DFT results

[HSE06 ΔSCF on r2SCAN+rVV10 geometries] hydroxylated monoclinic HfO2(-111), with 2.3 terminal OH and 2.3 bridging OH per nm², surface Hf atom (bonded to 5 O; 1.6 Å below the adsorbate-free surface's top heavy atom) beside the adsorbed product of the step O-H* + (O)2Hf(NEtMe)2* → (O)3Hf(NEtMe)* + HNEtMe (earlier: Hf(NEtMe)4 binds at O-H and loses NEtMe as HNEtMe, then the grafted group loses NEtMe as HNEtMe to another O-H), coverage 0.76 per nm² (remark: its lab check passed, but had no case like this; the product may have lower forms; less sure for a transition metal in a compound): EB(Hf 4f7/2) − EB(substrate Hf 4f7/2) = 0.05 eV
[r2SCAN ΔSCF on r2SCAN+rVV10 geometries] silanol-terminated SiO₂ (α-cristobalite, (101) face) with 4.9 single ≡Si–OH sites per nm², Hf atom (in C8H22HfN3; bonded to 3 N, and to 2 O of the surface) of the adsorbed product of the step O-Hf(NEt2)3* + NH3 → O-Hf(NH2)(NEt2)2* + HNEt2 (earlier: Hf(NEt2)4 binds at O-H and loses NEt2 as HNEt2), coverage 0.61 per nm² (remark: not checked against measurements; the product may have lower forms; less sure for a transition metal in a compound): core-level Hf 4f7/2 binding-energy shift (relative to Hf bonded to 4 N in gaseous Hf(NEt2)4) = 0.94 eV, initial-state part of the Hf 4f7/2 shift (relative to Hf bonded to 4 N in gaseous Hf(NEt2)4) = 1.22 eV, final-state (screening) part of the Hf 4f7/2 shift (relative to Hf bonded to 4 N in gaseous Hf(NEt2)4) = -0.28 eV